Calculated properties

* O-site N near the a-HfO2/a-In2O3 interface, depth in a-In2O3 = 0.6 Å, relative to interface 1: HISS (remark: one site in one model; a metastable level in HSE06; the glass itself may hold the carrier; includes a wider rearrangement of the stack; a lower state of another sort isn't counted; the same calculation in HSE06 missed its lab check) transition level above valence band of amorphous In2O3 (+5/+4) 2.60 eV